## amorphous Ga-Zn mixed oxide with a molar Ga-to-Zn ratio of 1:2, O atom (bonded to 1 Ga and 3 Zn; 3.80 Å from the defect) at an O vacancy (charge +2; the missing O was bonded to 1 Ga and 3 Zn; nearest metals Zn at 2.3 Å, Zn at 2.4 Å, Zn at 2.7 Å, Ga at 3.0 Å and Ga at 3.5 Å)
DFT-r2SCAN results
remark: such values missed their lab check; a learned potential made the glass
¹⁷O quadrupolar coupling constant C_Q: 2.06 MHz
EFG asymmetry parameter η: 0.24

## α-Al2O3, S dopant on an O site, charge state +4, off-site S (interstitial–vacancy-like), free-carrier scattering neglected, defect concentration 1×10²⁰ cm⁻³, directionally averaged
HSE06 (partly with r2SCAN force constants) + T-matrix and Boltzmann transport results
remark: the same calculation in r2SCAN missed its lab check on dopants that give free carriers
LTC at 300 K with the defect modelled solely by its mass difference ΔM: 36.3 W/(m·K)

## bixbyite In2O3, Be dopant on an In site, q = 0, S = 1/2, 6-fold coordinated In site with a mean O–In distance of 2.19 Å, approximate C1 symmetry
PBEsol on HSE06 geometries results
remark: a lower, rearranged state exists
summed spin population Σρ(Be): 0.00 electrons
summed spin population Σρ(In): -0.02 electrons
summed spin population Σρ(O): 1.02 electrons

## Re-substituted ZnO (P63mc, Zn-site dopant fraction 2.78%, dopant concentration 1.2×10²¹ cm⁻³), periodic array of neutral dopants, undoped r2SCAN lattice, site symmetry 1, no SOC
HSE06 on r2SCAN geometries results
remark: not checked against measurements; another form is close in energy, and other methods may prefer it; one dopant per cell can't show mixed charge states
host-band free-carrier density normalised to the dopant density: 0.00

## amorphous In-Zn mixed oxide with a molar In-to-Zn ratio of 1:5, O atom (bonded to 1 In and 3 Zn; 3.36 Å from the defect) at an O vacancy (charge 0; the missing O was bonded to 2 In and 2 Zn; nearest metals In at 1.5 Å, Zn at 2.0 Å, In at 2.5 Å, Zn at 2.5 Å and Zn at 3.3 Å)
LAK on r2SCAN geometries results
remark: such values missed their lab check; a learned potential made the glass; includes a lasting rearrangement of the glass
¹⁷O quadrupolar coupling constant C_Q: -1.63 MHz

## hydroxylated bixbyite Y2O3(111), with 3.1 bridging OH per nm², after adsorbing 4.1 HCl per nm², 1.94 nm² cell
HSE06//r2SCAN+rVV10 results
remark: a rebuilt layer, which a real surface needn't reach
modification-induced vacuum level shift, measured against the potential deep inside the slab: 1.03 eV

## regular Si–N bond near the Si3N4/Al0.25Ga0.75N interface on the polar faces, 1.1 Å into the amorphous Si3N4 from interface 2, the N face, (000-1), of Al0.25Ga0.75N against Si3N4, total charge 0, reaction: Si-N + H2O → Si-OH + H-N
DFT-HSE06 results
remark: one path at one site in one model; the bonds that change differ from those named; an end point may not be fully relaxed; may include a change elsewhere in the stack; the path dips below its end; not checked against measurements
total-energy change from initial to final state: -0.20 eV

## Nb(CH3O)5 + N2H4 → Nb(NH2NH)(CH3O)4 + CH3OH (gas-phase protonolysis)
r2SCAN-D4//ωB97X-D3(BJ) results
remark: the same calculation in ωB97M-V missed its lab check on activation energies; the saddle lies below the separated products
ΔH‡ (298 K, singlet path, vs. separated reactants): 1.0 kJ mol⁻¹